crystal	space group	method	result
LiAgPtF6	P-31c	r2SCAN meta-GGA	electron effective mass for density of states calculations 13 mₑ; conduction-band effective DOS at 300 K 1.1e+21 cm^-3; energy offset of the second conduction band from the first 0.00 eV; effective mass of holes 4.5 mₑ; hole density-of-states effective mass 10 mₑ; effective density of states in the valence band at 300 K 8.4e+20 cm^-3
Ru2GeSi	P4/mmm	r2SCAN meta-GGA	absolute value of eQV_zz/h at the germanium nucleus 3.63 MHz; Ge NQR frequency ν_NQR (highest line) 0.606 MHz; electric field gradient Vzz at Si -0.34 ×10²¹ V/m²; η of the EFG at Si 0.00
Li3La3InSi2	#189	r2SCAN meta-GGA	unscreened free-electron (Drude) plasma energy 2.15 eV; minimum unscreened plasma energy over polarizations 1.33 eV; ħω of the lowest plasmon 12.27 eV; fraction of incident sunlight absorbed by an opaque specimen 49 %; T_lum (film thickness 10 nm) 22 %; hyperbolic spectral bandwidth Δ(ħω) 0.00 eV
Rb2TeSe2	#44	r²SCAN+rVV10	energy above the convex hull 20 meV per atom; E_coh 2.89 eV/atom; mass per unit volume 4.57 g/cm^3; ΔEf with SOC -0.970 eV/atom
C12H10Cl2N2O4Pd	P-1	r2SCAN meta-GGA	bandgap (r2SCAN, SOC not included) 1.56 eV
AgCuZnSnTe4	#82	HSE06 hybrid DFT	theoretical band gap 0.44 eV
Ba2GeBiAs	#11	r²SCAN+rVV10	colour parameter L* 65; CIELAB a* 0.00; colour coordinate b* -2; chroma (C*ab) 2
Li3Tl3CdI8	#166	r²SCAN+rVV10	average Bader volume per Li atom 4.3 Å³; average Bader volume per Tl atom 33.2 Å³; average Bader volume per Cd atom 19.0 Å³; average Bader volume per I atom 48.2 Å³